Relaxed structures from a DFT study of an O vacancy near the interface of SiO2 on the polar faces of Al0.25Ga0.75N

They can include metastable forms and reference structures, such as a clean host or a free molecule. Learned potentials proposed many of the starting structures, and made any amorphous part.

A periodic cell (Al40Ga118H12N150O145Si66), relaxed in HSE06:
531
Lattice="11.0371 11.4701 0 -11.9201 11.4701 0 0.8757 -0.6175 24.9292" pbc="T T T"
N -2.979 7.175 0.491
N -9.174 8.839 0.456
N 2.3 8.836 0.467
N -3.423 18.653 0.506
N -6.852 11.062 0.597
N 4.625 11.06 0.601
N -2.074 4.155 0.697
N 3.297 5.717 0.735
N 0.164 6.442 0.724
N -6.053 7.931 0.696
N 5.427 7.933 0.701
N -2.518 15.629 0.694
N 2.855 17.186 0.727
N -0.279 17.917 0.715
N -5.679 16.364 0.755
N 5.799 16.363 0.754
N -1.103 1.135 0.943
N 1.037 3.394 0.865
N -0.723 9.561 0.86
N -3.692 10.317 0.854
N 7.786 10.323 0.861
N -10.034 11.884 0.879
N 1.442 11.884 0.887
N -1.549 12.603 0.942
N -4.697 13.375 0.878
N 6.784 13.374 0.881
N 0.592 14.864 0.86
N -1.161 21.035 0.855
N -7.786 14.166 0.964
N 3.692 14.162 0.963
Ga -1.183 7.71 1.242
Ga -7.382 9.299 1.222
Ga 4.096 9.298 1.227
Ga -1.623 19.185 1.242
Ga -3.449 5.407 1.254
Ga 1.923 7.031 1.282
Ga -4.256 8.508 1.308
Ga 7.22 8.514 1.319
Al -10.422 10.065 1.287
Al 1.052 10.065 1.294
Ga -8.171 12.318 1.321
Ga 3.306 12.315 1.324
Ga -0.766 16.17 1.344
Ga -3.891 16.88 1.258
Ga 1.481 18.504 1.27
Ga -2.465 2.392 1.416
Ga 2.79 3.975 1.439
Ga -0.323 4.697 1.352
Al 5.021 6.174 1.386
Al -1.991 10.854 1.444
Al 9.491 10.857 1.444
Ga -5.124 11.553 1.355
Ga 6.352 11.554 1.359
Ga -2.909 13.864 1.411
Ga 2.346 15.443 1.43
Al 4.578 17.643 1.381
Al 0.596 1.655 1.468
Al 0.151 13.125 1.467
Ga -6.012 14.642 1.509
Ga 5.467 14.641 1.506
N -3.444 5.452 3.243
N -1.204 7.722 3.223
N -7.372 9.23 3.223
N 4.105 9.228 3.229
N 1.102 9.984 3.212
N -3.888 16.924 3.246
N -1.647 19.194 3.219
N 0.662 21.456 3.205
N 0.628 1.648 3.33
N -0.309 4.694 3.296
N 5.005 6.222 3.288
N 1.972 7.016 3.268
N -4.32 8.485 3.256
N 7.158 8.488 3.266
N -2.036 10.795 3.317
N 9.445 10.798 3.316
N -5.148 11.562 3.304
N 6.332 11.561 3.308
N -8.193 12.33 3.293
N 3.285 12.326 3.296
N 0.185 13.117 3.329
N -0.753 16.165 3.288
N 4.564 17.691 3.28
N 1.53 18.487 3.257
N 2.808 4.003 3.372
N -2.95 13.88 3.353
N 8.533 13.879 3.357
N -6.014 14.681 3.42
N 5.467 14.679 3.417
N 2.365 15.472 3.363
Ga -2.087 4.214 3.928
Al 3.261 5.755 3.921
Ga 0.167 6.484 3.883
Ga -2.968 7.223 3.892
Al -6.057 7.991 3.863
Al 5.422 7.992 3.873
Al 2.384 8.761 3.891
Ga -0.696 9.502 3.867
Ga -3.823 10.275 3.91
Ga 7.66 10.277 3.917
Ga -6.907 11.023 3.919
Ga 4.574 11.02 3.922
Ga -9.969 11.801 3.878
Ga 1.507 11.799 3.88
Ga -1.6 12.599 3.923
Ga 9.883 12.597 3.93
Ga 3.679 14.13 3.945
Ga 0.587 14.913 3.943
Ga -2.531 15.685 3.924
Al 5.878 16.449 3.92
Al -5.602 16.451 3.926
Al 2.819 17.223 3.907
Ga -0.277 17.956 3.874
Ga -3.408 18.696 3.896
Al 1.943 20.231 3.882
Ga -1.137 20.974 3.862
Ga 1.03 3.441 3.953
Ga -4.713 13.347 3.968
Ga 6.767 13.346 3.968
Ga -7.8 14.13 3.953
N 3.228 5.764 5.825
N -2.962 7.249 5.844
N -6.068 8.03 5.774
N 5.411 8.03 5.785
N 2.401 8.745 5.82
N -0.705 9.516 5.818
N -9.984 11.814 5.823
N 1.492 11.81 5.827
N -5.6 16.449 5.82
N 5.881 16.447 5.815
N 2.789 17.231 5.809
N -0.258 17.926 5.847
N -3.4 18.72 5.847
N 1.96 20.212 5.809
N -1.146 20.986 5.81
N 0.994 3.45 5.883
N -2.037 4.221 5.874
N 0.189 6.456 5.859
N -3.865 10.311 5.866
N 7.623 10.312 5.872
N -6.887 11.013 5.884
N 4.597 11.008 5.887
N -1.608 12.589 5.856
N 9.876 12.587 5.865
N -4.736 13.314 5.902
N 6.747 13.313 5.901
N -7.812 14.126 5.893
N 3.67 14.125 5.882
N 0.55 14.92 5.873
N -2.484 15.691 5.869
Al 1.928 6.993 6.437
Ga -1.182 7.74 6.448
Al -7.34 9.257 6.444
Ga -2.06 10.789 6.427
Ga 9.43 10.784 6.442
Ga -2.945 13.874 6.448
Ga 8.536 13.872 6.449
Ga 2.336 15.433 6.447
Al -0.742 16.172 6.446
Al 1.483 18.456 6.417
Ga 0.613 21.505 6.447
Ga 0.615 1.627 6.466
Ga 2.777 3.967 6.465
Al -0.296 4.7 6.458
Ga -3.403 5.466 6.512
Ga 5.008 6.252 6.509
Ga -4.31 8.51 6.488
Ga 7.173 8.511 6.494
Al 4.139 9.257 6.457
Ga 1.056 10.033 6.461
Al -5.162 11.562 6.476
Al 6.324 11.561 6.478
Ga -8.226 12.317 6.479
Ga 3.258 12.316 6.467
Ga 0.168 13.099 6.456
Ga -6.029 14.664 6.489
Ga 5.452 14.66 6.483
Ga -3.845 16.939 6.514
Ga 4.566 17.721 6.494
Ga -1.619 19.216 6.452
N -0.295 4.673 8.344
N 1.931 6.983 8.35
N -0.745 16.142 8.329
N 1.484 18.434 8.32
N 0.646 1.583 8.408
N 2.803 3.931 8.402
N -1.216 7.761 8.392
N -7.306 9.234 8.359
N 4.172 9.233 8.373
N -10.415 10.096 8.412
N 1.059 10.095 8.446
N -2.065 10.779 8.36
N 9.437 10.77 8.38
N -5.173 11.584 8.371
N 6.32 11.582 8.37
N -8.257 12.362 8.437
N 3.23 12.361 8.415
N 0.196 13.057 8.398
N -2.953 13.862 8.366
N 8.529 13.861 8.366
N -6.063 14.705 8.443
N 5.42 14.698 8.437
N 2.363 15.393 8.38
N -1.647 19.241 8.397
N -3.45 5.443 8.463
N 5.055 6.25 8.501
N -4.354 8.483 8.453
N 7.133 8.485 8.457
N -3.892 16.918 8.465
N 4.614 17.718 8.488
Ga 0.117 6.471 8.941
Ga 9.862 12.582 8.949
Al 3.67 14.15 8.928
Al -7.81 14.156 8.943
Ga -0.328 17.935 8.929
Ga 1.935 20.233 8.907
Ga 1.028 3.389 9.043
Ga -2.067 4.166 9.011
Ga 3.273 5.695 9.049
Ga 2.393 8.771 8.957
Ga -0.748 9.534 9.02
Ga -3.84 10.287 8.987
Ga 7.653 10.285 8.991
Ga -6.926 11.043 9.014
Ga 4.562 11.049 9.017
Al -9.976 11.841 9.037
Al 1.514 11.867 9.011
Ga -1.623 12.578 8.951
Ga -4.721 13.385 9.015
Ga 6.763 13.38 9.018
Ga 0.584 14.869 9.019
Ga -2.512 15.64 9.01
Ga 2.831 17.156 9.021
Ga -2.979 7.237 9.095
Al -6.064 8.008 9.142
Al -5.605 16.427 9.139
Al 5.872 16.421 9.126
Ga -3.409 18.711 9.098
Ga -1.143 21.004 9.057
Al 5.425 8.011 9.156
N 9.845 12.597 10.848
N -7.843 14.202 10.783
N 3.633 14.192 10.762
N 1.909 20.159 10.843
N -2.049 4.102 10.921
N 0.153 6.502 10.862
N -3.814 10.294 10.903
N 7.697 10.293 10.912
N -1.634 12.59 10.852
N -2.494 15.576 10.92
N -0.29 17.958 10.852
N 0.983 3.297 10.992
N 3.195 5.743 11.032
N -2.962 7.237 11.035
N 2.355 8.734 10.954
N -0.727 9.574 11.008
N -6.963 11.023 11.005
N 4.543 11.034 10.975
N -9.948 11.855 10.99
N 1.54 11.883 10.964
N -4.675 13.386 10.961
N 6.81 13.385 10.971
N 0.541 14.785 10.962
N 2.757 17.193 11.004
N -3.38 18.709 11.036
N -6.148 8.076 11.134
N 5.357 8.077 11.126
N -5.61 16.406 11.1
N 5.864 16.396 11.086
N -1.095 21.043 11.057
Al 1.867 6.975 11.215
Al 1.43 18.423 11.161
Ga 1.067 10.086 11.338
Ga -0.286 4.673 11.507
Ga -2.085 10.845 11.518
Ga 9.441 10.835 11.469
Ga -5.146 11.591 11.512
Ga 6.352 11.581 11.518
Ga -8.143 12.465 11.453
Ga 3.375 12.462 11.496
Al 0.09 13.023 11.53
Al -2.908 13.841 11.535
Ga -0.73 16.144 11.507
Al 0.521 1.519 11.563
Ga -3.329 5.399 11.649
Al -7.547 9.331 11.649
Ga -10.312 10.047 11.562
Al 8.575 13.836 11.551
Ga 5.365 14.546 11.559
Ga -6.103 14.559 11.583
Ga 2.299 15.359 11.633
Ga 2.738 3.899 11.658
Ga -1.171 7.736 11.723
Ga -4.276 8.542 11.671
Ga 7.225 8.536 11.674
Al 4.013 9.361 11.732
Ga -3.762 16.878 11.664
Ga -1.591 19.204 11.732
Ga 4.978 6.231 11.813
Ga 4.524 17.68 11.789
O 4.601 13.428 13.001
O -6.808 13.503 13.045
O 0.151 0.808 13.131
O -8.793 9.716 13.104
O -0.216 12.404 13.132
H 2.789 3.798 13.182
O -0.098 5.148 13.239
H -0.958 7.882 13.237
O -2.609 13.592 13.222
O 8.864 13.559 13.236
H 2.348 15.25 13.156
O -0.539 16.599 13.244
H -1.373 19.319 13.25
O 3.264 9.731 13.305
O 6.41 11.32 13.282
O -4.996 11.397 13.279
O -2.788 5.225 13.359
O -3.97 8.916 13.438
O 7.505 8.878 13.443
O -3.222 16.723 13.378
O 4.993 6.071 13.638
O 4.545 17.488 13.614
O -2.408 11.032 13.689
O 8.972 11.023 13.887
Si -1.624 12.537 13.921
Si -3.992 10.408 14.023
Si 9.807 12.486 13.976
Si 7.406 10.352 14.075
Si -1.4 5.216 14.169
Si -1.833 16.68 14.185
Si 4.728 13.654 14.625
O 2.856 19.15 14.625
Si -8.463 9.257 14.679
Si -6.701 13.757 14.657
O 5.948 14.746 14.794
Si 3.379 9.402 14.917
O -7.083 10.032 14.915
O -5.515 14.871 14.854
O 3.603 7.809 14.99
Si 3.712 17.806 14.956
Si 4.269 6.351 15.053
O -8.174 14.221 15.136
O 3.289 14.182 15.126
O -1.306 3.977 15.194
O -1.396 6.524 15.152
O -1.746 15.43 15.202
O 2.563 16.689 15.239
O -1.801 17.975 15.189
O 3.047 5.281 15.261
O -0.79 1.458 15.466
O 6.686 10.298 15.539
O -4.557 10.483 15.549
O 4.986 12.316 15.47
O -1.272 12.894 15.453
O -6.335 12.475 15.555
O 0.73 14.681 15.634
O 1.184 3.285 15.687
Si 2.721 3.794 15.821
O -9.584 9.515 15.814
O 2.016 9.599 15.844
Si 5.119 10.732 15.825
Si 2.251 15.206 15.806
O -3.726 5.53 15.875
Si -6.106 10.912 15.851
Si -0.377 2.952 15.989
Si -0.824 14.382 15.977
O -4.093 16.954 15.97
Si 6.682 15.479 16.054
Si -4.732 15.45 16.154
O -6.411 6.545 16.319
Si -2.532 6.618 16.276
Si -2.926 18.066 16.326
O 5.223 6.39 16.393
O -2.8 8.22 16.525
O 8.65 8.186 16.538
O -0.486 9.602 16.622
O -0.99 21.061 16.631
O 7.714 14.441 16.729
O -3.698 14.367 16.759
Si 1.055 9.398 17.147
O 5.485 15.694 17.126
Si 0.535 20.831 17.157
Si -1.932 9.342 17.332
Si 9.483 9.333 17.335
O -6.584 10.56 17.346
O -5.864 15.598 17.309
O 3.032 3.803 17.384
O 4.757 10.511 17.387
O 2.509 15.237 17.379
O -0.833 3.042 17.554
O -2.807 10.687 17.61
O 8.606 10.68 17.571
O -1.217 14.466 17.555
Si 5.161 17.191 17.646
O -2.009 6.11 17.721
Si 5.695 5.637 17.765
O -2.374 17.607 17.779
O 1.157 7.945 17.921
O 0.666 19.39 17.931
Si -2.384 2.924 18.056
Si -2.757 14.354 18.088
O -10.058 10.524 18.216
O 1.44 10.546 18.25
O -4.546 6.219 18.48
O 7.01 6.187 18.581
Si 2.69 16.054 18.737
O 3.954 17.07 18.701
Si 3.167 4.593 18.763
O 4.461 5.571 18.795
O -1.527 8.872 18.832
O 8.466 13 18.824
O -2.027 20.352 18.838
Si -3.034 5.72 18.911
Si -6.516 11.008 18.897
Si 4.914 10.985 18.917
Si -3.401 11.447 18.936
Si 8.029 11.458 18.897
O -2.932 12.981 18.894
O 1.878 5.542 18.967
O 1.396 16.992 18.985
Si -3.389 17.17 18.963
O -2.879 4.109 19.062
O -4.981 11.395 19.119
O 6.457 11.361 19.092
O -7.4 12.352 19.12
O -3.223 15.559 19.077
O 4.061 12.348 19.154
Si 1.423 7.06 19.277
Si 0.987 18.524 19.29
Si -10.236 11.062 19.747
O 3.369 3.394 19.811
O -6.994 9.736 19.803
Si 1.246 11.084 19.775
O 2.956 14.881 19.8
O 4.469 9.723 19.851
O 2.122 1.13 19.967
O 1.667 12.628 19.999
O 2.244 19.246 19.999
O 2.634 7.786 20.059
Si -8.325 13.295 20.078
Si 3.147 13.31 20.097
Si -1.495 9.795 20.172
Si 9.954 9.817 20.166
O -2.822 10.691 20.246
O 8.649 10.746 20.216
O 11.189 10.847 20.174
O -0.287 10.856 20.196
O -2.545 6.449 20.262
O 0.125 6.858 20.256
O -2.917 17.882 20.325
O -0.273 18.384 20.321
Si -8.177 9.088 20.709
Si 3.277 9.094 20.75
O -9.34 10.205 20.778
O 2.138 10.237 20.82
Si -1.27 7.086 21.037
Si -1.678 18.587 21.087
O -1.409 8.675 21.31
O -1.882 20.176 21.317
O -7.574 13.349 21.503
O 3.894 13.37 21.525
O -6.114 11.221 22.105
O 5.37 11.233 22.104
O -7.824 8.663 22.244
O 3.644 8.669 22.28
O -1.38 6.441 22.553
Si -6.665 12.632 22.603
Si 4.807 12.636 22.61
O -1.776 17.954 22.61
O 5.364 4.201 23.241
O -5.315 8.638 23.178
O 6.16 8.639 23.179
O 4.925 15.685 23.23
O 0.008 4.283 23.306
O 1.56 7.312 23.274
O -0.43 15.748 23.3
O 1.135 18.784 23.258
O -1.262 1.921 23.394
O -2.691 4.101 23.401
O 2.77 4.709 23.36
O -4.071 6.259 23.407
O -5.478 13.418 23.381
O -1.707 13.39 23.396
O 5.988 13.423 23.396
O -3.131 15.575 23.394
O 2.325 16.18 23.353
O -4.502 17.733 23.413
O 1.559 0.876 23.523
Ga -5.445 10.375 23.537
Ga 6.028 10.376 23.536
O 1.116 12.349 23.531
O 4.695 6.614 23.562
O -2.725 8.328 23.573
O 8.739 8.337 23.585
Si 2.698 8.381 23.581
O -1.13 10.347 23.643
O 10.344 10.35 23.647
O -3.702 10.905 23.591
O 7.771 10.911 23.597
O 4.243 18.092 23.558
Si 2.276 19.852 23.557
Ga 1.206 5.569 23.698
Si -2.511 6.742 23.675
O -9.45 9.866 23.684
O 2.001 9.861 23.708
O -7.781 12.126 23.746
O 3.695 12.109 23.749
Ga -4.893 15.192 23.732
Ga 6.582 15.195 23.734
Ga 0.761 17.045 23.688
Si -2.948 18.226 23.697
Si -1.261 3.463 23.811
Si -1.703 14.934 23.807
Ga -0.187 0.593 23.891
Si 4.218 5.082 23.862
Si -5.318 7.237 23.851
Si 6.165 7.238 23.854
Ga -0.632 12.061 23.889
Si 3.773 16.555 23.854
Si -2.602 9.851 24.014
Si 8.872 9.86 24.023
Si -9.189 11.416 24.051
Si 2.282 11.412 24.059
H 1.941 2.758 24.771
H 0.101 9.044 24.77
H -3.86 12.729 24.784
H 7.623 12.726 24.787
H 1.494 14.223 24.766
H -0.34 20.517 24.765
H -6.818 13.587 24.88
H 4.668 13.579 24.88
